First-principles data

- bond scission of adsorbed C2H4 that gives CH2CH* and H* on rhodium (100): harmonic transition-state theory on RPBE//rev-vdW-DF2 log10 k_fwd (s⁻¹) at 200 °C 8.0, log10 k_fwd (s⁻¹) at 300 °C 8.8, log10 k_fwd (s⁻¹) at 400 °C 9.3, log10 of the backward rate constant in site⁻¹ s⁻¹ at 300 °C and unit coverages 8.0, log10 of the reactive sticking coefficient at 300 °C -1.9
- CCHCHCHC* → CHCHC* + CHC* on Ir(100): harmonic transition-state theory on rev-vdW-DF2 (remark: this method missed its lab check on barriers) log10 k_fwd (s⁻¹) at 200 °C 1.4, log10 k_fwd (s⁻¹) at 300 °C 3.5, log10 k_fwd (s⁻¹) at 400 °C 4.9, log10 of the backward rate constant in site⁻¹ s⁻¹ at 300 °C and unit coverages 2.1